Calculated properties

Q: What does r²SCAN ΔSCF on r²SCAN+rVV10 geometries give for a surface Si atom (bonded to 2 Si, and to 2 F of the adsorbate; 0.6 Å above the adsorbate-free surface's top heavy atom) beside reacted F2 (split into 2 × F (on Si)) on H-capped Si(111) with H bonded 1:1 to the top-layer Si atoms (surface coverage 0.87 nm⁻²) (remark: other products may be lower)?
A: The silicon 2p3/2 ionisation energy referred to the adsorbate-free surface's vacuum level after calibration against a single measured line is 106.15 eV, the ΔBE(Si 2p3/2) vs. the substrate peak is 2.16 eV, the initial-state contribution to the substrate-referenced silicon 2p3/2 binding-energy shift is 1.36 eV and the screening component of the substrate-referenced silicon 2p3/2 binding-energy shift is 0.80 eV.

Task: estimate the r²SCAN ΔSCF on r²SCAN+rVV10 geometries result for a Si atom (in Cl4Si2; bonded to 3 Cl and Si) of the adsorbed product of the step O-H* + O-Si(SiCl3)Cl2* → (O)2Si(SiCl3)Cl* + HCl (earlier: Si2Cl6 binds at O-H and loses Cl as HCl; SiCl3 = trichlorosilyl) on amorphous SiO2 with 4.1 OH per nm² (coverage 0.69 per nm²) (remark: its lab check passed, but had no case like this; one small patch, and a learned potential made the glass; the surface is metastable, as it has a lower form; the product may have lower forms).
Answer: silicon 2p3/2 ionisation energy referred to the adsorbate-free surface's vacuum level after calibration against a single measured line 108.43 eV, ΔBE(Si 2p3/2) vs. the substrate peak -0.43 eV, initial-state contribution to the substrate-referenced silicon 2p3/2 binding-energy shift 0.26 eV and screening component of the substrate-referenced silicon 2p3/2 binding-energy shift -0.69 eV

Task: estimate the r²SCAN ΔSCF on r²SCAN+rVV10 geometries result for a Si atom (in C4H12NSi; bonded to 2 H and N, and to N of the surface) of the adsorbed product of the step N-H* + SiH2(NHtBu)2 → N-SiH2(NHtBu)* + tBuNH2 on β-Si3N4(0001) with 6.0 NH2 and 6.0 NH per nm² (coverage 0.67 per nm²) (remark: its lab check passed, but had no case like this; the product may have lower forms).
Answer: silicon 2p3/2 ionisation energy referred to the adsorbate-free surface's vacuum level after calibration against a single measured line 105.12 eV, ΔBE(Si 2p3/2) vs. the substrate peak 0.45 eV, initial-state contribution to the substrate-referenced silicon 2p3/2 binding-energy shift -0.03 eV and screening component of the substrate-referenced silicon 2p3/2 binding-energy shift 0.48 eV

Q: What does RPBE ΔSCF on r²SCAN+rVV10 geometries give for a Si atom (in Cl3Si; bonded to 3 Cl, and to Si of the surface) of reacted SiCl4 (split into Cl3Si (on Ni and Si) and Cl (on Si)) on clean NiSi(010) (Pnma setting, b the shortest axis) (surface coverage 0.89 nm⁻²) (remark: its lab check passed, but had no case like this; the thin slab distorts; the surface is metastable, as it has a lower form; other products may be lower)?
A: The Si 2p3/2 core-level binding energy relative to EF (calibrated against one experimental peak) is 101.85 eV and the ΔBE(Si 2p3/2) vs. the substrate peak is 2.17 eV.

Q: What does RPBE ΔSCF on r²SCAN+rVV10 geometries give for a surface Si atom (bonded to 3 Co, and to O of the adsorbate; 0.1 Å above the adsorbate-free surface's top heavy atom) beside intact adsorbed HCHO on Si-terminated bare CoSi2(111) surface (outermost trilayer Si-Co-Si) (surface coverage 0.91 nm⁻²) (remark: its lab check passed, but had no case like this)?
A: The Si 2p3/2 core-level binding energy relative to EF (calibrated against one experimental peak) is 99.62 eV and the ΔBE(Si 2p3/2) vs. the substrate peak is 0.12 eV.